We ran EAM (force field) on Fe3Co2PdNi6 (space group Pm) (remark: without LO-TO splitting) and found that its top optical phonon is 299 cm-1.
When KZr$_3$O$_6$ (space group Cm, monoclinic) is calculated with SevenNet-l3i5 (machine-learned potential), the volume is 13.9 Å³/atom.
We ran r²SCAN on Cs$_3$Cu$_2$I (space group P4/mmm, tetragonal) (lattice parameters set to Cs$_3$Au$_2$I values) and found that its theoretical band gap is 0.86 eV.
We ran HSE06+BSE on Te2O2SeS (space group Pm) (+1% biaxial strain in the (001) plane) and found that its median energy of the optical transitions is 4.110 eV.
We ran SevenNet-0 (machine-learned potential) on Ga$_2$Si$_2$S$_7$ (space group C2/m, monoclinic) and found that its energy of formation is -0.42 eV/atom.
When InCoS$_2$ (space group R$\bar{3}$m, rhombohedral) (lattice parameters set to AuCoS$_2$ values) is calculated with LDA, the density of states within about 0.2 eV of the Fermi level is 0.347 states/eV per atom, the mean Fermi velocity is 4.500 10⁵ m/s, the elastic constant C11 is 209.4 GPa, the elastic constant C12 is 117.3 GPa, the elastic constant C13 is 103.4 GPa and the elastic constant C33 is 360.7 GPa.
We ran GGA-PBEsol on Ru$_8$Co (space group I4/mmm, tetragonal) and found that its energy of formation is 0.52 eV/atom.
We ran GGA-PBEsol on MnRh$_2$Pt$_6$ (space group C2/m, monoclinic) (remark: not the ground state) and found that its net moment is 0.40 μB/atom.
We ran BLYP on VRhCoIr (space group Pmmm) (+1.6% biaxial strain in the (001) plane) and found that its density of states within about 0.2 eV of the Fermi level is 0.692 states/eV per atom and its mean Fermi velocity is 3.943 10⁵ m/s.
When Sr2MgSn3 (space group Cm) is calculated with r2SCAN+SOC, the volume is 30.6 Å³/atom.
When Ag$_5$Au$_3$ (space group P4/mmm, tetragonal) (lattice parameters set to Ag$_5$Cu$_3$ values) is calculated with r²SCAN, the density of states within about 0.2 eV of the Fermi level is 0.253 states/eV per atom.
When ordered In$_{2.5}$Al$_{0.5}$P$_2$Bi (space group P3m1, trigonal) is calculated with MS0, the density of states within about 0.4 eV of the Fermi level is 0.153 states/eV per atom.
We ran HSE06+D3(BJ) on Zr$_2$NbMoS$_8$ (space group Imm2, orthorhombic) and found that its energy of formation is -1.34 eV/atom.
We ran HSE on LiScTi$_2$O$_6$ (space group R3, rhombohedral) and found that its mean electron mass is 1.54 m_e.
When Zn$_2$V$_3$MnO$_8$ (space group R$\bar{3}$m, rhombohedral) ((0001) biaxial strain, ε = +1.5%) is calculated with GGA-PBEsol, the lattice constant a is 5.909 Å, the lattice constant c is 14.69 Å, the density is 5.231 g/cm³, the mean distance to the nearest neighbour is 1.982 Å, the shortest distance from V to its first shell of neighbours is 2.002 Å and the longest distance from V to its first shell of neighbours is 2.025 Å.
When NbTe$_4$ (space group P4/mcc, tetragonal) ((100) biaxial strain, ε = -1.5%) is calculated with PBEsol+DMFT, the largest lasting moment of a d shell in the paramagnet is 0.117 μB, the largest instantaneous moment of a d shell is 1.738 μB and the mass enhancement of the quasiparticles is 1.053.
When K$_2$CN$_2$ (space group I4/mmm, tetragonal) is calculated with SevenNet-0 (machine-learned potential), the volume is 24.4 Å³/atom.
We ran GGA-PBEsol on Ta$_6$CoC$_3$S$_6$ (space group C2/m, monoclinic) and found that its volume is 14.3 Å³/atom.
When AsSb (space group C2/m, monoclinic) is calculated with r2SCAN+D3(BJ), the lattice constant a is 7.682 Å, the lattice constant b is 4.045 Å, the lattice constant c is 7.008 Å, the density is 6.287 g/cm³, the mean distance to the nearest neighbour is 2.621 Å and the β of the conventional cell is 107.4 °. Experiment gives AsSb (allemontite, R-3m) a density of 6.15 g/cm³.
When Cu$_2$HgTiS$_4$ (space group I$\bar{4}$2m, tetragonal) (+2.25% [100] uniaxial strain) is calculated with SevenNet-l3i5 (machine-learned potential), the energy relative to the unstrained cell is 0.841 meV/atom and the uniaxial stress, positive in tension is 0.601 GPa.
When ordered Hf$_{0.5}$Ti$_{0.5}$Fe$_2$ (space group P$\bar{3}$m1, trigonal) is calculated with LDA (remark: doubtful: it includes the strain energy of another functional's geometry), the energy of formation is -0.29 eV/atom.
When CrS$_2$ (space group Fd$\bar{3}$m, cubic) is calculated with LDA, the net moment is 0.67 μB/atom.
We ran HSE on ordered HgSn$_{0.5}$Ge$_{0.5}$Sb$_{1.5}$P$_{0.5}$ (space group P1, triclinic) (under 4 GPa pressure) (remark: doubtful) and found that its theoretical band gap is 0.34 eV.
We ran LDA on ordered Zr$_{0.75}$Ti$_{0.25}$O$_2$ (space group Pmm2, orthorhombic) and found that its hole mass (harmonic mean over directions) is 1.591 m_e.